Computed values

Q: What does r2SCAN give for NbHfP (space group P6̄2m, #189)?
A: The formation energy is -1.00 eV per atom.

Q: What does LDA give for ordered AgBr₀.₇₅I₀.₂₅ (space group I4̄2m, #121) (remark: doubtful: it includes the strain energy of another functional's geometry)?
A: The formation energy is -0.39 eV per atom.

Q: What does MACE-MPA-0 (machine-learned potential) give for AlIn₃N₂Sb₂ (space group Pm, #6)?
A: The formation energy is -0.13 eV per atom.

Q: What does r2SCAN-L give for CuHf2Sb3 (space group P-4m2)?
A: The formation energy is -0.36 eV per atom.

Q: What does PET-MAD-S 1.6 (machine-learned potential) give for ordered Mg₀.₂₅Zn₀.₇₅S (space group P4̄m2, #115)?
A: The formation energy is -1.18 eV per atom.

Task: estimate the PBEsol result for FrNiH (space group Cmcm).
Answer: formation energy 0.11 eV per atom

Q: What does rVV10 give for Re2MoS3Se2Te (space group Cm)?
A: The formation energy is -0.37 eV per atom.

Q: What does PET-OMat-S (machine-learned potential) give for SnSrTe₂ (space group R3̄m, #166)?
A: The formation energy is -0.98 eV per atom.

Task: estimate the PBEsol result for Zn₂CaS₂Te (space group P3m1, #156).
Answer: formation energy -0.95 eV per atom

Task: estimate the PBEsol result for ordered PbS₀.₈Te₀.₂ (space group I4̄m2, #119).
Answer: formation energy -0.26 eV per atom

Q: What does rev-vdW-DF2 give for HgCuAgSiTe₄ (space group I4̄, #82) (remark: doubtful: it includes the strain energy of another functional's geometry)?
A: The formation energy is -0.05 eV per atom.

Task: estimate the r2SCAN result for Pt₃Pd₃La₄Y₂ (space group I4/mmm, #139).
Answer: formation energy -1.01 eV per atom